[GAM] SnInNb4C2 (space group P-6m2): formation energy = -0.22 eV per atom
[GLLB-SC] Sn2Ge2SeTe3 (space group Pm): hole mass (harmonic mean over directions) = 0.352 m_e
[MACE-MPA-0 (machine-learned potential)] V2Ti3C3N2 (space group I4/mmm): lowest optical phonon at the zone centre (negative if imaginary) = 143.3 cm⁻¹
[DFT-r2SCAN] Al2Ga3N4Sb (space group Cm), +1% biaxial strain in the (001) plane: density of states within about 0.2 eV of the Fermi level = 0.174 states/eV per atom
[PET-OMAD-S (machine-learned potential)] NbHf3CN2 (space group Imm2), -0.5% uniaxial strain along [001]: volume = 12.9 Å³ per atom
[TM] GaNi5Si (space group P4/mmm): density of states within about 0.2 eV of the Fermi level = 0.961 states/eV per atom
[DFT-PBEsol] TaNb2VN4 (space group Pmm2): formation energy = -1.34 eV per atom
[PBEsol+SOC] TaAl8 (space group I4/mmm): density of states within about 0.2 eV of the Fermi level = 0.564 states/eV per atom
[SOGGA] Sn3Si5C8 (space group P3m1): density of states within about 0.4 eV of the Fermi level = 0.186 states/eV per atom
[mBEEF] NiCrGe (space group P63/mmc) (remark: not the ground state): net magnetic moment = 1.11 μB per atom
[DFT-PBEsol] titanium monosilicide (space group P213), on the lattice of MnSi: density of states within about 0.2 eV of the Fermi level = 0.689 states/eV per atom
[DFT-PBEsol] BiHfSr2O6 (space group P21/c): computed band gap = 0.00 eV